compound; space group; method; volume [Å³/atom]
AgZr2Mg2; I4/mmm, tetragonal; HSE03; 21.4